Computed values

Sr2TeI2 [R-3m]
functional: BEEF-vdW
conduction-band effective mass: 0.70 m_e

CsHI2 [I4/mcm], -1% uniaxial strain along [100]
functional: DFT (LDA)
conduction-band effective mass: 0.70 m_e

zirconium orthogermanate [P4/nbm], +2% biaxial strain in the (001) plane
functional: r2SCAN+D3(BJ)
conduction-band effective mass: 1.62 m_e

chalcopyrite magnesium germanium diphosphide, +3% biaxial strain in the (001) plane
functional: DFT-PBEsol
conduction-band effective mass: 0.37 m_e

C18H8N4O2 [C2/m], at 2 GPa
functional: r2SCAN+D4
remark: doubtful
conduction-band effective mass: 1.31 m_e

CsGaBr6 [P1]
functional: DFT-r2SCAN
remark: doubtful
conduction-band effective mass: 2.75 m_e

HfO2 [Pbcn], +0.75% uniaxial strain along [001]
functional: MS-PBEl
conduction-band effective mass: 0.99 m_e

Cs2HI [P4/mbm], +0.5% biaxial strain in the (001) plane
functional: DFT-r2SCAN
conduction-band effective mass: 0.67 m_e

LuSeO3F [P-1], -1.5% biaxial strain in the (001) plane, other dimensions held
functional: DFT-r2SCAN
remark: doubtful
conduction-band effective mass: 1.97 m_e

carbon bisulfide [P42/mnm]
functional: rVV10
conduction-band effective mass: 1.04 m_e

discandium trisulfide [Fddd], +0.8% uniaxial strain along [001]
functional: DFT-r2SCAN
remark: doubtful
conduction-band effective mass: 0.49 m_e

Sr3CaO4 [Pm-3m]
functional: DFT-r2SCAN
conduction-band effective mass: 0.54 m_e

rock-salt NaCl [Fm-3m]
functional: DFT-r2SCAN
conduction-band effective mass: 0.40 m_e

elemental sulfur [C2/c], +4.5% shear strain between [010] and [001]
functional: rev-vdW-DF2
conduction-band effective mass: 0.40 m_e

SbGaF6 [R-3]
functional: DFT-PBEsol
remark: doubtful
conduction-band effective mass: 0.74 m_e

C2H6N4Se2 [P21/c], +1% biaxial strain in the (001) plane
functional: DFT-r2SCAN
conduction-band effective mass: 3.18 m_e

C32H34N2O2S2 [P-1], at 1.5 GPa
functional: r2SCAN+rVV10
remark: doubtful
conduction-band effective mass: 1.93 m_e

Cs2LuScSe4 [R-3m]
functional: DFT-PBEsol
conduction-band effective mass: 0.53 m_e

Ga5Al2N7 [Imm2], Imm2 order with 29% unlike pairs
functional: SOGGA
conduction-band effective mass: 0.20 m_e

CuIn4AlTe8 [P-42m]
functional: DFT-r2SCAN
remark: doubtful
conduction-band effective mass: 0.13 m_e

C2H4O2SSe [Pc], -3% uniaxial strain along [010]
functional: rVV10
conduction-band effective mass: 1.05 m_e

Ti3Pt3GeSi2 [Imm2]
functional: DFT-PBEsol
remark: doubtful
conduction-band effective mass: 0.52 m_e

Rb3TaCO8 [Cm]
functional: DFT-r2SCAN
remark: doubtful
conduction-band effective mass: 2.27 m_e

xenon(II) bromide [I4/mmm]
functional: DFT (LDA)
remark: doubtful
conduction-band effective mass: 0.37 m_e